Calculated properties

r2SCAN run on amorphous ternary oxide containing indium and gallium in a mole ratio of 1 to 5, O atom (bonded to 3 Ga at 1.87 to 1.97 Å), defect-free, melt-quenched sample 1 (remark: such values missed their lab check; a learned potential made the glass) finished: ¹⁷O quadrupole coupling constant (C_Q) = 5.64 MHz, electric-field-gradient (EFG) asymmetry η = 0.10
rev-vdW-DF2//r2SCAN+rVV10 run on bulk CoCl2 (R-3m), etch reaction CoCl2(s) + CH3CN(g) → CoCl2(CH3CN)(g) (remark: only r2SCAN+rVV10 has a lab check's verdict) finished: energy of the overall reaction per atom removed = 0.91 eV
PBE0-D3(BJ) on r2SCAN+rVV10 geometries run on amorphous Si-O-C network in which 9% of the atoms are C and none are H (model stoichiometry Si42C10O64), one Kr atom, at the bottleneck of one simulation cell, within a ring of 6 Si, 1 C and 5 O, centered 1.8 Å from the nearest atom of the unperturbed glass, shortest contact Kr···O 2.51 Å (remark: not checked against measurements; the glass is a bond-switching model) finished: energy barrier for permeation from the gas phase to the highest saddle point on the most favourable path through the glass = 4.07 eV, E_a for diffusion (highest transition state on the easiest route through the glass vs. the most stable site) = 4.43 eV
r2SCAN run on w-AlN, missing N atom (v(N)), defect charge of +3 (remark: such values missed their lab check) finished: initial-state N 1s core-level binding-energy shift relative to the perfect crystal, averaged over 3 atoms 3.1 Å from the defect center (3rd highest value among 3 site types at that distance) = 1.45 eV, mean initial-state N 1s binding energy shift from the pristine crystal for 5 atoms at 3.1 Å from the defect centre, 2nd highest in value of 3 inequivalent sets there = 1.66 eV, N 1s E_B(defective) − E_B(pristine), initial state only, 3-atom average for the highest-valued of 3 kinds of site at 3.1 Å from the defect centre = 1.79 eV, initial-state chemical shift of the nitrogen 1s binding energy for one atom 4.8 Å from the centre of the defect, referenced to the perfect lattice = 1.89 eV
LDA run on 8-formula-unit SrTiO3 perovskite supercell with 4 Ba substituted for Sr, one quasi-random cell, (110) film at +2% biaxial strain, space group Cc, pseudocubic axes a ≤ b, single domain at 0 K and fixed strain (remark: the same calculation in r2SCAN+rVV10 missed its lab check; for one orientation of the dopants; seems to include a switch that may be irreversible; the cell is polar, so this may be a frozen ferroelectric's response; omits the quantum motion that keeps real SrTiO3 non-polar) finished: through-thickness large-signal dielectric constant κ for a ±1 MV/cm field swing = 256, change in out-of-plane polarization from 0 to 1 MV/cm = 22.58 μC/cm2, energy density ∫E dP on charging to 1 MV/cm along the surface normal = 8.30 J/cm³
detailed balance with unit sticking on optB88-vdW//rev-vdW-DF2 run on Al(CH3)Cl2 adsorbate on Cu(111) (remark: the same calculation in rev-vdW-DF2 missed its lab check on binding energies) finished: log10 of the desorption rate constant in s⁻¹ at 200 °C = 4.2, log10 of the desorption rate constant in s⁻¹ at 300 °C = 6.3, log10 of the desorption rate constant in s⁻¹ at 400 °C = 7.8
B3LYP-D4/C-PCM run on third transition state in the aqueous oxidation of the Ge-Si bond of Ge(SiH3)(OH)2-SiH3 (a cluster model of SiGe) by H2O2 with NH3, 3 further explicit waters, etchant at 1 mol/L, its parts already together, multistep oxidation; at this point: Ge-O forms, Si-O forms and O-O breaks finished: d(Ge–Si) for the bond to the leaving group = 3.569 Å, imag. freq. (abs. value) = 438 cm-1, Ge-O distance (forming bond) = 2.749 Å, angle of the bond being formed to the leaving-group bond = 28 deg
r2SCAN on r2SCAN+rVV10 geometries run on OH-terminated amorphous InGaZnO4 (6.9 OH nm⁻²), C atom (in C2H6Si; bonded to 3 H and Si; C-Si 1.86 Å) of the adsorbed product of the step O-H* + O-SiMe2(NMe2)* → (O)2SiMe2* + HNMe2 (earlier: SiMe2(NMe2)2 binds at O-H and loses NMe2 as HNMe2), surface coverage 0.86 nm⁻² (remark: one small patch, and a learned potential made the glass; the surface is metastable, as it has a lower form; the product may have lower forms) finished: Bader effective charge of carbon in the ground state = -0.69 e, QTAIM charge of C in the presence of the core hole, including the hole's charge = -1.38 e, number of electrons gained by the adsorbate on core-hole formation from Bader analysis, which overestimates the charge transfer = 0.12